Calculated properties

We ran GGA-PBEsol on Co3 Sn1 Zn2 (P$\bar{3}$m1) and found that its N(E) within ~0.2 eV of E$_F$ is 0.466 states/eV per atom.
When Bi1 Dy1 O6 Sr2 (Fm$\bar{3}$m) (P = 4 GPa) is calculated with PBEsol+SOC, the N(E) within ~0.2 eV of E$_F$ is 0.372 states/eV per atom, the maximum local spin moment is 4.805 μ_B and the highest atom-resolved orbital moment m$_L$ in absolute value is 2.164 μ_B.
We ran GGA-PBEsol on Ba1 Cu1 O1 S1 (Pmmm) (uniaxially strained by -0.75% along [001]) and found that its N(E) within ~0.2 eV of E$_F$ is 0.395 states/eV per atom and its average v$_F$ is 4.477 10⁵ m/s.
When WSnS4 (Cm) (on the lattice of WSnSe4) is calculated with optB88-vdW, the N(E) within ~0.2 eV of E$_F$ is 0.406 states/eV per atom.
When C2 Mo2 N3 Ti3 (R3m) (P = 16 GPa) is calculated with GGA-PBEsol, the N(E) within ~0.2 eV of E$_F$ is 0.404 states/eV per atom.
When Al1 Eu2 Zn7 (P$\bar{4}$m2) is calculated with GGA-PBEsol (remark: doubtful), the N(E) within ~0.2 eV of E$_F$ is 1.169 states/eV per atom and the spin polarization near E$_F$ is 55.10 %.
We ran OFR2 on Ga1 Ir1 Ru1 Zn1 (F$\bar{4}$3m) (-1% biaxial strain parallel to (110)) and found that its N(E) within ~0.2 eV of E$_F$ is 0.922 states/eV per atom and its average v$_F$ is 4.362 10⁵ m/s.
When Co2 Ga2 Ir1 Mn2 Pd1 (P$\bar{4}$m2) (P = 2 GPa) is calculated with LAK, the N(E) within ~0.2 eV of E$_F$ is 0.331 states/eV per atom, the spin polarization near E$_F$ is 4.60 % and the maximum local spin moment is 3.612 μ_B.
We ran r²SCAN on Fe5 Mo1 (P$\bar{6}$2m) (remark: doubtful) and found that its N(E) within ~0.2 eV of E$_F$ is 1.128 states/eV per atom, its spin polarization near E$_F$ is -43.73 % and its maximum local spin moment is 2.196 μ_B.
We ran optB86b-vdW on Pd2 Sn2 Sr1 (P4/nmm) and found that its N(E) within ~0.2 eV of E$_F$ is 0.497 states/eV per atom.
We ran GGA-PBEsol on Ge2 Sc1 (Cmcm) ((001)-plane biaxial strain: -2.4%, cell clamped out of plane) and found that its N(E) within ~0.2 eV of E$_F$ is 0.357 states/eV per atom, its ΔE vs. the undeformed cell is 13.74 meV per atom and its average in-plane normal stress (+ tensile, − compressive) is -5.471 GPa.
When Al1 Mn1 (P4/mmm) (+3% axial strain along [110] at fixed cross-section) is calculated with GGA-PBEsol, the N(E) within ~0.2 eV of E$_F$ is 0.555 states/eV per atom, the average v$_F$ is 4.472 10⁵ m/s, the spin polarization near E$_F$ is -41.79 %, the maximum local spin moment is 2.308 μ_B, the ΔE vs. the undeformed cell is 7.933 meV per atom and the σ$_{uniaxial}$ (tensile > 0) is 6.901 GPa. As measured, unstrained Al1 Mn1 (τ, P4/mmm) has an ordered moment of 1.94 μB (for Mn).
We ran GGA-PBEsol on In1 Y1 Zn1 (P6$_3$/mmc) and found that its N(E) within ~0.2 eV of E$_F$ is 0.603 states/eV per atom and its relative energy E$_{rel}$ (reference: C2/m structure) is -13.22 meV per atom.
We ran SOGGA on C4 Hf5 O1 (R$\bar{3}$m) (uniaxially strained by -2% along [11$\bar{2}$0]) and found that its N(E) within ~0.2 eV of E$_F$ is 0.276 states/eV per atom.
We ran GGA-PBEsol on Co3 Mn1 Ni2 Pt2 (P$\bar{4}$m2) (P = 8 GPa) and found that its N(E) within ~0.2 eV of E$_F$ is 1.137 states/eV per atom, its spin polarization near E$_F$ is -11.32 % and its maximum local spin moment is 3.090 μ_B.
When Al3 Co3 Cu1 (R3m) (uniaxially strained by -1.5% along [0001]) is calculated with r²SCAN, the N(E) within ~0.2 eV of E$_F$ is 0.557 states/eV per atom, the spin polarization near E$_F$ is -46.57 % and the maximum local spin moment is 1.992 μ_B.
We ran BEEF-vdW on Hf1 In1 Sn1 (Cmcm) and found that its N(E) within ~0.2 eV of E$_F$ is 0.494 states/eV per atom.
When Ag1 Ir2 Li1 O6 (R3) (+2% axial strain along [11$\bar{2}$0] at fixed cross-section) is calculated with vdW-DF-cx, the N(E) within ~0.2 eV of E$_F$ is 0.654 states/eV per atom.
When Mn1 Nb2 Zr1 (P4/mmm) (uniaxially strained by +4.5% along [110]) is calculated with HSE, the N(E) within ~0.2 eV of E$_F$ is 0.627 states/eV per atom and the average v$_F$ is 5.104 10⁵ m/s.
We ran WC on N1 V2 Zr1 (Cmmm) (P = 15 GPa) and found that its N(E) within ~0.2 eV of E$_F$ is 0.920 states/eV per atom and its average v$_F$ is 2.284 10⁵ m/s.
When Nb3 Ru1 (Pm$\bar{3}$n) (uniaxially strained by +1% along [111]) is calculated with AM05, the N(E) within ~0.2 eV of E$_F$ is 0.727 states/eV per atom.
When Ag1 Br3 Rb1 (I4/m) (uniaxially strained by +1% along [100]) is calculated with GGA-PBEsol, the N(E) within ~0.2 eV of E$_F$ is 0.232 states/eV per atom, the ΔE vs. the undeformed cell is -0.049 meV per atom and the σ$_{uniaxial}$ (tensile > 0) is 0.123 GPa.
When C1 Fe4 Ga4 (I4/mmm) is calculated with MVS, the N(E) within ~0.2 eV of E$_F$ is 0.727 states/eV per atom, the spin polarization near E$_F$ is -58.87 % and the maximum local spin moment is 2.579 μ_B.
When Al4 Co1 Pt5 (P4/mmm) is calculated with vdW-DF-C09, the N(E) within ~0.2 eV of E$_F$ is 0.724 states/eV per atom, the spin polarization near E$_F$ is -45.22 % and the maximum local spin moment is 1.772 μ_B.
When Ta5Nb4 (Fmmm) (-0.75% uniaxial strain along [010]) is calculated with r²SCAN, the N(E) within ~0.2 eV of E$_F$ is 1.273 states/eV per atom.
When N5 Nb1 Ti4 (I4/mmm) is calculated with SCAN, the N(E) within ~0.2 eV of E$_F$ is 0.407 states/eV per atom.
When Ca2 Ir4 Li1 Si3 (P$\bar{4}$m2) is calculated with r²SCAN, the N(E) within ~0.2 eV of E$_F$ is 0.315 states/eV per atom, the Hill-averaged shear modulus G$_H$ is 62.33 GPa, the Hill Young's modulus E$_H$ is 164.2 GPa, the elastic stiffness c11 is 239.7 GPa, the elastic stiffness c12 is 99.33 GPa and the elastic stiffness c13 is 115.1 GPa.
We ran mBEEF on MnP-type WP and found that its N(E) within ~0.2 eV of E$_F$ is 0.355 states/eV per atom.
When CoAu3 (Pm-3m) is calculated with MN15-L (remark: not the ground state; doubtful: the run may have ended in a false, metastable or unconverged electronic or spin state), the N(E) within ~0.2 eV of E$_F$ is 1.174 states/eV per atom, the average v$_F$ is 2.220 10⁵ m/s, the spin polarization near E$_F$ is -77.78 % and the maximum local spin moment is 2.370 μ_B.
We ran TPSS on Cu3 Ni3 Ti2 (R32) and found that its N(E) within ~0.2 eV of E$_F$ is 0.497 states/eV per atom.
When Au1 Nb3 (Pm$\bar{3}$n) is calculated with rSCAN, the N(E) within ~0.2 eV of E$_F$ is 1.436 states/eV per atom.
We ran GGA-PBEsol on ordered Mg$_{0.25}$Cd$_{0.75}$Se$_{0.75}$Te$_{0.25}$ (Pmm2) (+0.5% biaxial strain parallel to (001)) and found that its N(E) within ~0.2 eV of E$_F$ is 0.215 states/eV per atom, its ΔE vs. the undeformed cell is 0.314 meV per atom and its average in-plane normal stress (+ tensile, − compressive) is 0.553 GPa.